the gas-phase reaction CoI2 → CoI + I was studied in a collision-limit estimate on r²SCAN-D4//PBE0-D3(BJ) (remark: not checked against measurements; spin-orbit coupling is treated only roughly), where its common logarithm of an upper bound on the high-pressure-limit rate constant in s⁻¹ at 200 °C equals -16.4, its common logarithm of an upper bound on the high-pressure-limit rate constant in s⁻¹ at 300 °C equals -10.7 and its common logarithm of an upper bound on the high-pressure-limit rate constant in s⁻¹ at 400 °C equals -6.7. Within a collision-limit estimate on ωB97M(2)//PBE0-D3(BJ), the gas-phase reaction WF5 → WF4 + F (remark: not checked against measurements) is found to have a common logarithm of an upper bound on the high-pressure-limit rate constant in s⁻¹ at 200 °C of -32.4, a common logarithm of an upper bound on the high-pressure-limit rate constant in s⁻¹ at 300 °C of -23.9 and a common logarithm of an upper bound on the high-pressure-limit rate constant in s⁻¹ at 400 °C of -18.0. the gas-phase reaction ScCl2(NMe2) → ScCl2 + NMe2 was studied in a collision-limit estimate on ωB97M-V//PBE0-D3(BJ) (remark: not checked against measurements), where its common logarithm of an upper bound on the high-pressure-limit rate constant in s⁻¹ at 200 °C equals -21.0, its common logarithm of an upper bound on the high-pressure-limit rate constant in s⁻¹ at 300 °C equals -14.0 and its common logarithm of an upper bound on the high-pressure-limit rate constant in s⁻¹ at 400 °C equals -9.0. the gas-phase reaction PH2(SMe) → PH2 + SMe was studied in a collision-limit estimate on PBE0-D3(BJ) (remark: not checked against measurements), where its common logarithm of an upper bound on the high-pressure-limit rate constant in s⁻¹ at 200 °C equals -11.1, its common logarithm of an upper bound on the high-pressure-limit rate constant in s⁻¹ at 300 °C equals -6.1 and its common logarithm of an upper bound on the high-pressure-limit rate constant in s⁻¹ at 400 °C equals -2.5. the gas-phase reaction CoH(CO)4 → CoH(CO)3 + CO was studied in a collision-limit estimate on ωB97M(2)//PBE0-D3(BJ) (remark: not checked against measurements), where its common logarithm of an upper bound on the high-pressure-limit rate constant in s⁻¹ at 200 °C equals -4.1, its common logarithm of an upper bound on the high-pressure-limit rate constant in s⁻¹ at 300 °C equals -0.2 and its common logarithm of an upper bound on the high-pressure-limit rate constant in s⁻¹ at 400 °C equals 2.6. the gas-phase reaction GeMe3(nPr) → GeMe3 + nPr was studied in a collision-limit estimate on r²SCAN-D4//PBE0-D3(BJ) (remark: not checked against measurements), where its common logarithm of an upper bound on the high-pressure-limit rate constant in s⁻¹ at 200 °C equals -12.6, its common logarithm of an upper bound on the high-pressure-limit rate constant in s⁻¹ at 300 °C equals -6.9 and its common logarithm of an upper bound on the high-pressure-limit rate constant in s⁻¹ at 400 °C equals -2.9. Within a collision-limit estimate on PBE0-D3(BJ), the gas-phase reaction BCl(OH)2 → B(OH)2 + Cl (remark: not checked against measurements) is found to have a common logarithm of an upper bound on the high-pressure-limit rate constant in s⁻¹ at 200 °C of -38.3, a common logarithm of an upper bound on the high-pressure-limit rate constant in s⁻¹ at 300 °C of -28.7 and a common logarithm of an upper bound on the high-pressure-limit rate constant in s⁻¹ at 400 °C of -21.9. the gas-phase reaction AlEt3(NH2Me) → AlEt3 + MeNH2 was studied in a collision-limit estimate on ωB97M-V//PBE0-D3(BJ) (remark: not checked against measurements), where its common logarithm of an upper bound on the high-pressure-limit rate constant in s⁻¹ at 200 °C equals 6.1, its common logarithm of an upper bound on the high-pressure-limit rate constant in s⁻¹ at 300 °C equals 8.2 and its common logarithm of an upper bound on the high-pressure-limit rate constant in s⁻¹ at 400 °C equals 9.7.